r2SCAN+U run on TiNi2SiO6 (space group P2_1/c) finished: magnetic moment per atom = 0.0 μ_B/atom
DFT (r2SCAN) run on Mo2BaO7 (space group P2_1/c) finished: E_f = -2.5 eV per atom
r2SCAN+U run on CoMnO2(BO3) (space group P21/c) finished: average volume per atom = 8 A^3/atom
hybrid DFT (HSE06) run on AuMoGeP3 (space group R3m) finished: calculated bandgap = 0.9 eV